Formula, Space group, System, Theory, Remark, Result, experiment
hexagonal Zr₃CoNi₂Al₃(10-10), "P-62m, #189", 17.6 Å thin film, r²SCAN, -, work function φ 3.73 eV, -
trigonal Pt₅SSe₄Te₅, "P3m1, #156", -, r²SCAN, -, average DOS within approximately ±0.4 eV of the Fermi level 0.348 states/eV per atom, -
Ta₃Ag₂, -, "(110) film, ~7 Å thick", GGA-PBEsol, -, calculated bandgap 0.00 eV, -
Ti2Ni4CdGa, P4/mmm, "Al substituting for Ga, 1 in 4", r²SCAN, -, average DOS within approximately ±0.4 eV of the Fermi level 0.917 states/eV per atom, -
monoclinic MgLu₂TiO₆, "P2₁/c, #14", "Sc incorporated on the Ti sublattice, site fraction 1/4", r²SCAN+rVV10, -, calculated widest DOS gap near the Fermi level EF 3.643 eV; calculated energy gap between occupied and unoccupied states 0.000 eV, -
monoclinic Ag₃Cu₂InSn₂, "Pm, #6", -, HSE, doubtful: it relaxed to a cell whose proportions differ from the given one's by over 8%, average DOS within approximately ±0.4 eV of the Fermi level 0.252 states/eV per atom, -
Al2S2Te, I41md, -, r²SCAN, -, B0 32 GPa, -
triclinic As₂SSe₂, "P-1, #2", "neutral Li at an interstitial site, cell size N_atoms = 50", BEEF-vdW, -, calculated widest DOS gap near the Fermi level EF 0.319 eV; calculated energy gap between occupied and unoccupied states 0.000 eV, "undoped As2SSe2 (amorphous): optical gap 1.62 eV (298 K, glass; edge at 15% transmission, 0.178 cm thick (absorption about 8 cm-1), optical transmission)"
Ir2Co3, P-6m2, "Ni substituting for Ir (site 1 of 2), 25% Ni", GGA-PBEsol, -, average DOS within approximately ±0.4 eV of the Fermi level 1.213 states/eV per atom; spin polarisation near the Fermi level -16.95 %; net spin magnetisation per cell 10.73 μB; largest local spin magnetic moment μ_spin 1.715 μB, -
MgTi5, P-6m2, "neutral Ti-on-Mg antisite, 24-atom cell", r²SCAN, "doubtful: the cell, or its vacuum, may be too small for this result", average outward breathing displacement of the defect's nearest neighbours -0.045 Å, -
trigonal Pt₃Au₂, "P-3m1, #164", "neutral Au monovacancy, cell size N_atoms = 35", HSE, -, average DOS within approximately ±0.4 eV of the Fermi level 0.670 states/eV per atom, -
Bi2CN17, P1, far pair, r²SCAN+D4, doubtful: it includes the strain energy of another functional's geometry, binding energy Eb of the defect pair (negative for attraction) -0.020 eV, -